According to DFT-PBEsol, Ir2Ni (Immm) has an average DOS within approximately ±0.2 eV of the Fermi level of 1.097 states/eV per atom, a mean magnitude of the group velocity on the Fermi surface of 3.731 10⁵ m/s, a ħω_p (directional average) of 6.251 eV and a directionally averaged resistivity–mean free path product of 5.994 10⁻¹⁶ Ω m².
According to PET-OMAD-S (machine-learned potential), ZnIr2Te4 (Fd-3m) has a Hill shear modulus of 27.83 GPa, a Hill Young's modulus EH of 74.38 GPa, an elastic stiffness c11 of 120.2 GPa, an elastic stiffness c12 of 53.32 GPa, an elastic stiffness c44 of 24.61 GPa and a ν_VRH of 0.336.
At the MS1 level, ZrNb3O6 (R-3) shows a volume per atom of 14.1 Å3/atom.
According to PET-OMAD-S (machine-learned potential), ordered CdS0.2Se0.8 (I-4) has a Hill shear modulus of 14.37 GPa, a Hill Young's modulus EH of 39.53 GPa, an elastic stiffness c11 of 68.45 GPa, an elastic stiffness c12 of 42.93 GPa, an elastic stiffness c13 of 47.61 GPa and an elastic stiffness c33 of 63.53 GPa.
According to DFT-PBEsol, Cs2NaHgF6 (Fm-3m) (P = 4 GPa) has a lowest q = 0 optical phonon frequency ν_opt (minus sign if imaginary) of 73.10 1/cm.
According to DFT-r2SCAN, Rb4Na2PAs (P-6m2) (at the lattice parameters of K4Na2PAs) has a lowest q = 0 optical phonon frequency ν_opt (minus sign if imaginary) of 52.10 1/cm.
According to DFT-PBEsol, Li7TaO6 (R3) (+2.4% equibiaxial strain in (0001), other strain components zero) has a static dielectric constant κ of 14.6.
At the DFT-r2SCAN level, TiMoGeC3 (P3m1) (+1.6% biaxial strain in the (0001) plane) (remark: without LO-TO splitting) shows a maximum zone-center phonon frequency (no LO-TO splitting) of 726 1/cm.
According to DFT-r2SCAN, GaBAsSb (Cc) has an electron band mass of 0.26 m0.
At the DFT-r2SCAN level, CdMg2Se3 (Immm) shows a calculated direct gap Eg,dir of 1.335 eV.
According to MACE-MPA-0 (machine-learned potential), AlLa2Y (P4mm) (remark: without LO-TO splitting) has a maximum zone-center phonon frequency (no LO-TO splitting) of 212 1/cm.
According to DFT-PBEsol, RbLiMgS2 (I-4m2) has a heat of formation of -1.39 eV per atom.
At the DFT-HSE06 level, ordered Sn0.125Si0.875 (P-4m2) ((001)-plane biaxial strain: +1%) shows a calculated VBM–CBM gap of 0.83 eV.
According to DFT-PBEsol, Ta6O (C2/m) (-1.2% biaxial strain in the (001) plane) has a volume per atom of 15.8 Å3/atom.
According to DFT-r2SCAN, MgTiPd2 (Fm-3m) (at the lattice parameters of MgHfPd2) (remark: without LO-TO splitting) has a maximum zone-center phonon frequency (no LO-TO splitting) of 254 1/cm.
According to DFT-r2SCAN, Ba2SrO3 (P-3m1) has a calculated direct gap Eg,dir of 2.772 eV.
At the DFT-PBEsol level, TiRuIrAl (F-43m) shows a volume per atom of 13.7 Å3/atom.
At the DFT-HSE06 level, RbTlBa2Cl6 (R3) shows a heat of formation of -2.26 eV per atom.
At the MS1 level, PtCuAl2 (Cmme) shows an average DOS within approximately ±0.2 eV of the Fermi level of 0.205 states/eV per atom.
At the DFT-PBEsol level, TaMo3Au2 (Amm2) shows a heat of formation of 0.07 eV per atom.
At the HSE06+D3(BJ) level, Sn2PtS3Se3 (P3m1) shows a calculated VBM–CBM gap of 0.77 eV.
At the MACE-MPA-0 (machine-learned potential) level, Ba2PtO4 (Cmmm) shows a Hill shear modulus of 32.90 GPa, a Hill Young's modulus EH of 86.21 GPa, a ν_VRH of 0.310, a speed of sound (longitudinal, polycrystalline) of 4.362 km/s, an isotropic aggregate VS of 2.288 km/s and a θD from the mean sound velocity of 280.0 K.
According to DFT-r2SCAN, CoInO4 (P21/c) (at the lattice parameters of IrInO4) has an average DOS within approximately ±0.4 eV of the Fermi level of 0.378 states/eV per atom, a degree of spin polarisation around EF of -84.00 % and a largest atomic spin magnetic moment of 1.049 μB.
At the DFT-HSE06 level, PbC2N2S2 (C2/c) shows a calculated VBM–CBM gap of 3.49 eV.